| crystal | space group | case | theory | remark | result | lab value |
|---|---|---|---|---|---|---|
| Mg1 O1 | - | Ga_{Mg}, charge +1, atom: O with 1 Ga at 2.03 Å and 5 Mg at 2.12 to 2.20 Å, 2.0 Å from the defect | PBEsol ΔSCF on r2SCAN geometries | such values missed their lab check | change in oxygen 1s binding energy from its perfect-crystal value 0.72 eV | - |
| amorphous indium zinc oxide with an atomic In:Zn ratio of 1:1 | - | O atom (bonded to 3 In and 1 Zn; 3.45 Å from the defect) at an O vacancy (charge +2; the missing O was bonded to 1 In and 3 Zn; nearest metals Zn at 2.0 Å, Zn at 2.2 Å, Zn at 2.5 Å, In at 2.6 Å and Zn at 3.4 Å) | HSE06 on r2SCAN geometries | such values missed their lab check; a learned potential made the glass | nuclear quadrupole coupling constant C_Q of ¹⁷O -1.76 MHz | - |
| Cu1 In1 Pt2 | P4/mmm | DFT-r2SCAN optimised crystal structure | PBEsol + Boltzmann transport with a constant relaxation time | the same calculation in r2SCAN missed its lab check on Hall coefficients for a constant mean free path | ordinary R_H at 295 K (H ∥ a, low-field limit, negative if electron-like) 2.45 ×10⁻¹⁰ m³/C; 295 K low-field ordinary Hall coefficient (B along c, electrons negative, holes positive) 7.64 ×10⁻¹⁰ m³/C; orientationally averaged weak-field ordinary Hall coefficient at 295 K 4.18 ×10⁻¹⁰ m³/C | - |
| In1 P1 | - | Ti_{In} | HSE06 hybrid DFT | less sure for a partly filled d or f shell; this method missed its lab check | (+1/0) CTL above the VBM 0.57 eV; (+1/0) CTL below the CBM 0.85 eV | In1 P1 (F-43m): defect level below the conduction band = 0.63 eV (for Ti, deep donor, Ti3+/Ti4+ transition), defect level below the conduction band = 0.54 eV (for Ti, donor, Ti4+/Ti3+, DLTS) |